Q: What does r2SCAN give for $\mathrm{C_{Si}}$–$\mathrm{H_{i}}$ in α-quartz SiO$_{2}$ in No. 154 (charge +1, C1 symmetry, local vibrational mode: the 2nd highest of 6) (remark: its lab check passed, but had no case like this)?
A: The harmonic vibrational frequency shift on substituting ¹³C for the defect's ¹²C is -39.8 1/cm and the harmonic wavenumber shift Δν for ¹⁸O-for-¹⁶O substitution at one oxygen atom 1.27 Å from the defect's carbon is -14.8 1/cm.

Q: What does r2SCAN give for $\mathrm{V_{O}}$–$\mathrm{H_{i}}$ in rhombohedral perovskite LaAlO$_{3}$ (charge +1, C2 symmetry, local vibrational mode: the highest of 3) (remark: the H fills the vacancy; rough, as the stretch pulls hard on its neighbours)?
A: The H→D isotope shift of the defect's harmonic vibrational frequency is -310.9 1/cm and the harmonic isotopic frequency ratio ω_H/ω$_{D}$ (D substituted for the H atom of the defect) is 1.359.

Task: estimate the r2SCAN result for $\mathrm{C_{Al}}$–$\mathrm{C_{Al}}$ in corundum (Al$_{2}$O$_{3}$) (charge +2, Ci symmetry, local vibrational mode: the highest of 6, shared by the defect's C and C) (remark: its lab check passed, but had no case like this).
Answer: change in harmonic wavenumber when both of the defect's carbon-12 atoms are replaced by carbon-13 -41.9 1/cm

Task: estimate the r2SCAN result for $\mathrm{C_{O}}$–$\mathrm{N_{O}}$ in cubic In$_{2}$O$_{3}$ (charge +3, C1 symmetry, local vibrational mode: the 3rd highest of 7) (remark: its lab check passed, but had no case like this).
Answer: isotopic shift in harmonic frequency on replacing the defect's ¹⁴N with ¹⁵N -8.0 1/cm and harmonic vibrational frequency shift on substituting ¹³C for the defect's ¹²C -4.5 1/cm

Q: What does r2SCAN give for Sc on Ga's site next to interstitial H in wurtzite GaN in P63mc (charge +1, Cs symmetry, local vibrational mode: the 5th highest of 5, mostly of atoms other than the defect's H, in a phonon gap) (remark: its lab check passed, but had no case like this)?
A: The isotopic shift in harmonic frequency on replacing ¹⁴N with ¹⁵N at a site 1.02 Å from the defect's H is -12.1 1/cm.

Q: What does r2SCAN give for $\mathrm{C_{i}}$–$\mathrm{N_{i}}$ in diamond cubic Si in No. 227 (charge -1, Cs symmetry, local vibrational mode: the 2nd highest of 6)?
A: The isotopic shift in harmonic frequency on replacing the defect's ¹⁴N with ¹⁵N is -26.0 1/cm, the harmonic vibrational frequency shift on substituting ¹³C for the defect's ¹²C is -4.7 1/cm and the ²⁸Si→³⁰Si isotope shift of the harmonic frequency for one Si atom 1.71 Å from the defect's N is -2.9 1/cm.

Q: What does r2SCAN give for $\mathrm{Si_{Hf}}$–$\mathrm{H_{i}}$ in monoclinic HfO$_{2}$ in No. 14 (charge -1, C1 symmetry, local vibrational mode: the highest of 6, mainly a stretch of Si-H)?
A: The H→D isotope shift of the defect's harmonic vibrational frequency is -768.9 1/cm, the harmonic isotopic frequency ratio ω_H/ω$_{D}$ (D substituted for the H atom of the defect) is 1.390 and the isotopic shift Δν in the harmonic approximation (³⁰Si relative to ²⁸Si at the Si atom of the defect) is -2.9 1/cm.

Q: What does r2SCAN give for $\mathrm{N_{O}}$–$\mathrm{V_{O}}$ in wurtzite ZnO (charge -1, Cs symmetry, local vibrational mode: the 3rd highest of 3, mainly a stretch of Zn-N) (remark: its lab check passed, but had no case like this; may lie within the host's longitudinal optical band)?
A: The isotopic shift in harmonic frequency on replacing the defect's ¹⁴N with ¹⁵N is -15.5 1/cm.